DFT results

r2SCAN on HSE06 geometries gives a vacancy of P next to interstitial H in zinc-blende GaP (space group F-43m) (charge -1, spin 1/2, about Cs symmetry, nucleus: H with 1 Ga at 1.59 Å, part of the defect, 2.29 Å from the atom with the most spin) an isotropic ¹H hyperfine coupling a of -22.5 MHz, an axial ¹H hyperfine coupling b (A∥ = a + 2b) of 8.46 MHz and a net spin on the atom (in its Voronoi cell) of 0.082 electrons.
r2SCAN on HSE06 geometries predicts that interstitial H in diamond-cubic Ge (space group Fd-3m) (at the measured lattice, charge 0, spin 1/2, about D3d symmetry, nucleus: H with 2 Ge at 1.67 to 1.68 Å, part of the defect, 1.67 Å from the atom with the most spin) (remark: this charge is never the stable one; probably depends on the cell's size) has an isotropic ¹H hyperfine coupling a of -39.1 MHz, an axial ¹H hyperfine coupling b (A∥ = a + 2b) of 9.99 MHz and a net spin on the atom (in its Voronoi cell) of 0.063 electrons.
r2SCAN on HSE06 geometries gives an interstitial H atom neighboring an interstitial H atom in cubic Y₂O₃ (space group Ia3̄) (charge +1, spin 1/2, about C1 symmetry, nucleus: H with 6 O at 2.33 to 2.59 Å and 4 Y at 2.40 to 2.46 Å, part of the defect and with the most spin) (remark: this charge is never the stable one) an isotropic ¹H hyperfine coupling a of 1062 MHz, an axial ¹H hyperfine coupling b (A∥ = a + 2b) of 0.75 MHz and a net spin on the atom (in its Voronoi cell) of 0.560 electrons.
PBEsol on HSE06 geometries predicts that Al on Si's site next to interstitial H in HfSiO4 (space group I41/amd) (charge +1, spin 1/2, about C1 symmetry, nucleus: H with 1 O at 0.98 Å and 1 Hf at 2.51 Å, part of the defect, 2.52 Å from the atom with the most spin) has an isotropic ¹H hyperfine coupling a of 0.89 MHz, an axial ¹H hyperfine coupling b (A∥ = a + 2b) of 2.00 MHz and a net spin on the atom (in its Voronoi cell) of 0.001 electrons.
PBEsol on HSE06 geometries gives an interstitial H atom neighboring Y replacing Hf in ordered Hf₀.₅Zr₀.₅O₂ (space group Pc) (polar orthorhombic phase, Hf and Zr in alternate (001) planes, charge -1, spin 1/2, about C1 symmetry, nucleus: H with 1 O at 1.02 Å, 1 Y at 2.41 Å, 1 Hf at 2.42 Å and 1 Zr at 2.57 Å, part of the defect, 2.57 Å from the atom with the most spin) (remark: this charge is never the stable one) an isotropic ¹H hyperfine coupling a of 38.3 MHz, an axial ¹H hyperfine coupling b (A∥ = a + 2b) of 16.0 MHz and a net spin on the atom (in its Voronoi cell) of 0.205 electrons.
HSE06 predicts that B on In's site next to interstitial H in zinc-blende InP (space group F-43m) (charge 0, spin 1/2, about C3v symmetry, nucleus: H with 1 B at 1.27 Å, part of the defect, 1.94 Å from the atom with the most spin) (remark: this charge is never the stable one) has an isotropic ¹H hyperfine coupling a of 53.9 MHz, an axial ¹H hyperfine coupling b (A∥ = a + 2b) of 23.9 MHz, a net spin on the atom (in its Voronoi cell) of 0.124 electrons, a net s spin on the atom (in its PAW sphere) of 0.015 electrons and a net p spin on the atom (in its PAW sphere) of 0.012 electrons.
DD-PBE0 on HSE06 geometries gives an interstitial H atom neighboring Ti replacing Mg in rocksalt MgO (charge 0, spin 1/2, about Cs symmetry, nucleus: H with 1 Ti at 1.62 Å and 3 Mg at 1.84 to 1.88 Å, part of the defect, 1.62 Å from the atom with the most spin) an isotropic ¹H hyperfine coupling a of -61.5 MHz, an axial ¹H hyperfine coupling b (A∥ = a + 2b) of 15.1 MHz and a net spin on the atom (in its Voronoi cell) of 0.006 electrons.
r2SCAN on HSE06 geometries gives an interstitial H atom neighboring Ca replacing Ga in alpha-GaN (charge +1, spin 1/2, about C1 symmetry, nucleus: H with 1 N at 1.02 Å, part of the defect, 4.76 Å from the atom with the most spin) an isotropic ¹H hyperfine coupling a of 0.12 MHz, an axial ¹H hyperfine coupling b (A∥ = a + 2b) of 0.47 MHz and a net spin on the atom (in its Voronoi cell) of 0.000 electrons.
r2SCAN on HSE06 geometries predicts that an interstitial H atom neighboring Zr replacing Al in w-AlN (charge +1, spin 1/2, about Cs symmetry, nucleus: H with 2 Al at 2.01 Å, 4 N at 2.04 to 2.29 Å and 1 Zr at 2.09 Å, part of the defect and with the most spin) (remark: this charge is never the stable one) has an isotropic ¹H hyperfine coupling a of 1026 MHz, an axial ¹H hyperfine coupling b (A∥ = a + 2b) of 3.76 MHz and a net spin on the atom (in its Voronoi cell) of 0.482 electrons.
DD-PBE0 on HSE06 geometries gives an interstitial H atom neighboring Y replacing Al in alpha-Al₂O₃ (charge 0, spin 1/2, about C1 symmetry, nucleus: H with 2 Al at 1.91 to 2.00 Å and 6 O at 2.00 to 2.11 Å, part of the defect and with the most spin) (remark: this charge is never the stable one) an isotropic ¹H hyperfine coupling a of 1433 MHz, an axial ¹H hyperfine coupling b (A∥ = a + 2b) of 7.43 MHz and a net spin on the atom (in its Voronoi cell) of 0.670 electrons.